Calculated properties

rhombohedral RbSbF6 (#148) by SevenNet-l3i5 (machine-learned potential) (remark: doubtful: it relaxed to a cell whose proportions differ from the given one's by over 8%) → ΔEf -2.63 eV atom⁻¹